Simulation summary

rev-vdW-DF2 run on clean β-Ga2O3 (010) surface, ordered monolayer of the carboxylic acid C7H6O2 (R-COOH → RCOO* + H*, R = phenyl, H* on a surface anion), 2.91 molecules per nm², 2 per cell (remark: this kind of calculation missed its lab check; such tilts were far too large) finished: mean tilt of the tails from the surface normal = 15.5 degrees
rev-vdW-DF2 run on bare Au(111) substrate, ordered monolayer of C6H6O (R-OH → RO* + ½ H2, R = phenyl), 4.58 molecules per nm², 2 per cell (remark: this kind of calculation missed its lab check; such tilts were far too large; without the herringbone reconstruction) finished: mean tilt of the tails from the surface normal = 17 degrees
rev-vdW-DF2 run on bare Ir(111) substrate, ordered monolayer of the thiol C6HF5S (R-SH → RS* + ½ H2, R = pentafluorophenyl), 3.93 molecules per nm², 2 per cell (remark: this kind of calculation missed its lab check; such tilts were far too large) finished: mean tilt of the tails from the surface normal = 31 degrees
rev-vdW-DF2 run on H-capped Si(110) (every first-layer Si bearing a single H), ordered monolayer of the alkene C8H8 (Si-H* + R-CH=CH2 → Si-CH2CH2R*, R = phenyl), 4.79 molecules per nm², 2 per cell (remark: this kind of calculation missed its lab check; such tilts were far too large) finished: mean tilt of the tails from the surface normal = 20 degrees
rev-vdW-DF2 run on bare WC(0001), ending in W, ordered monolayer of the amine C8H19N (R-NH2 → RNH2*, R = octyl), 5.47 molecules per nm², 2 per cell (remark: this kind of calculation missed its lab check; such tilts were far too large) finished: mean tilt of the tails from the surface normal = 23 degrees
rev-vdW-DF2 run on rutile SnO2, clean (110) surface, ordered monolayer of the phosphonic acid C6H6F9O3P (R-PO(OH)2 → RPO3H* + H*, R = 1H,1H,2H,2H-perfluorohexyl, H* on a surface anion), 1.86 molecules per nm², 2 per cell (remark: this kind of calculation missed its lab check; sensitive to the slab's thickness; such tilts were far too large; protons moved, so the layer isn't quite the equation's product) finished: mean tilt of the tails from the surface normal = 76.5 degrees
rev-vdW-DF2 run on bare hex-La2O3(0001), ordered monolayer of the phosphonic acid C10H6F17O3P (R-PO(OH)2 → RPO3H* + H*, R = 1H,1H,2H,2H-perfluorodecyl, H* on a surface anion), 2.99 molecules per nm², 2 per cell (remark: this kind of calculation missed its lab check; such tilts were far too large; protons moved, so the layer isn't quite the equation's product; includes a rearrangement of the surface) finished: mean tilt of the tails from the surface normal = 41.5 degrees
rev-vdW-DF2 run on hydroxylated m-HfO2(001), 7.6 bridging OH groups per nm², ordered monolayer of the aminosilane C8H21NSi (O-H* + R-SiMe2(NMe2) → O-SiMe2R* + HNMe2, R = butyl), 2.53 molecules per nm², 2 per cell (remark: this kind of calculation missed its lab check; such tilts were far too large) finished: mean tilt of the tails from the surface normal = 29.5 degrees